Computed values

Calculations on chromium niobate [No. 13] with r2SCAN+U yield an electron mass (at 15° from c) of 1.1 m_e, an electron mass (along b) of 1.8 m_e and an electron mass (at 15° from the normal to the bc plane) of 2.9 m_e. With HSE06, we obtain for PrB₂O₄Cl [No. 2] (remark: 4f levels left out) a calculated least direct gap of 6.60 eV. Calculations on LaIr₄Se₈ [No. 166] with r²SCAN yield a colour CIELAB (L*) of 68, a colour CIELAB (a*) of -1, a colour CIELAB (b*) of 0.00 and a colour CIELAB (C*) of 1. Calculations on YPd7Bi2 [I4/mmm] with r²SCAN yield a states at the Fermi level per eV per atom of its element (Y 4d) of 0.33, a states at the Fermi level per eV per atom of its element (Pd 4d) of 0.12, a states at the Fermi level per eV per atom of its element (Bi 6s) of 0.041 and a states at the Fermi level per eV per atom of its element (Bi 6p) of 0.38. With r²SCAN, we obtain for Ti₂In [No. 139] an energy of formation of -0.2 eV per atom. With r²SCAN, we obtain for NbFePt₆ [No. 123] an energy of formation of -0.5 eV per atom. Calculations on KTlRhF₆ [No. 149] with r2SCAN shifted to the HSE06 gap yield a refractive index at 589 nm (across c) of 0.04 and a refractive index at 589 nm (along c) of 1.62. Calculations on ScHf₂Fe₄Ge₄ [No. 71] with r²SCAN yield a calculated band gap with spin-orbit coupling of 0.00 eV.